With LC-ωPBE, we obtain for a threefold-coordinated Si atom (O_3≡Si•) near the interface of SiO$_2$ on Si(001) (model 3) (3.6 Å into the amorphous SiO2 from interface 2, total charge 0, reaction: Si• + H2O → Si-OH + H) (remark: one path at one site in one model; the bonds that change differ from those named; the products have a lower arrangement; not checked against measurements) an energy of the reaction-path end point relative to the neutral dangling bond and H$_2$O at infinite separation of -0.61 eV.